Calculated properties

Formula, Space group, Functional, Remark, E_form [eV atom⁻¹]
CsIrTe2, "P63/mmc, no. 194", SCAN, doubtful: it includes the strain energy of another functional's geometry, -0.64
TiAu4, "I4/m, no. 87", AM05, -, -0.32
SrAs2SeS3, "P1, no. 1", PET-OMAD-S (machine-learned potential), -, -0.67
PtSe2Br6, "P-1, no. 2", vdW-DF3-opt2, -, -0.41
Al5P3O3, "Pmm2, no. 25", SCAN, -, -1.69
Li2TlAsO4, "I-42m, no. 121", GAM, -, -1.45
Ba2PdCuAl6, R-3m, r2SCAN, -, -0.39
distrontium germanide, "Fm-3m, no. 225", SCAN, -, -0.59
NiSn2, "Fm-3m, no. 225", r2SCAN-L, -, -0.12
Fr2BaPbF6, R3, HSE06, -, -2.97
RbMgCsF4, "I4mm, no. 107", r2SCAN+D3(BJ), -, -3.39
LaLuCu2O2S2, P4mm, r2SCAN+D3(BJ)-ATM, -, -2.26
Mg2In, P-62m, r2SCAN, -, -0.12
Ni3CuPt2, "C2/m, no. 12", AM05, doubtful: it includes the strain energy of another functional's geometry, 0.02
Hf2CuIn, "P4/mmm, no. 123", r2SCAN-L, -, -0.11
Y2AsO2, "I4/mmm, no. 139", SCAN+rVV10, -, -3.04
Pd2NiSn4, "R-3m, no. 166", MACE-MPA-0 (machine-learned potential), -, -0.35
MgSc2C2, "P-3m1, no. 164", PET-OMat-S (machine-learned potential), -, -0.16
TaPt, "Pmma, no. 51", LDA, -, -0.68
Ga3AlP2Sb2, "R3m, no. 160", PBEsol, -, -0.19
RbKCaH4, "I4mm, no. 107", r2SCAN, -, -0.43
ZrCuAg2, I4/mmm, BEEF-vdW, -, 0.07
Be2PN3, "Cmc21, no. 36", r2SCAN+D3(BJ)-ATM, -, -1.21
LuRu2, "Fd-3m, no. 227", SevenNet-l3i5 (machine-learned potential), -, -0.39
K2Y2SeS3, "Cm, no. 8", vdW-DF2, -, -2.16
Fe2RuIn3, "P4/mmm, no. 123", PBEsol, -, 0.23
WRuAg2, "Ama2, no. 40", HSE06, doubtful: it includes the strain energy of another functional's geometry, 0.61
Cs2TeBr4I2, "I4/mmm, no. 139", PET-OMAD-S+D3(BJ) (machine-learned potential), -, -1.32
CdBeSe2, Cm, LDA, doubtful: it includes the strain energy of another functional's geometry, -0.63
RhCuAl, "P-3m1, no. 164", HSE06, -, -0.71
AgCd2GaSe2S2, "Fmm2, no. 42", PBEsol, -, -0.53
CaCo2Si2, I4/mmm, PBEsol, -, -0.68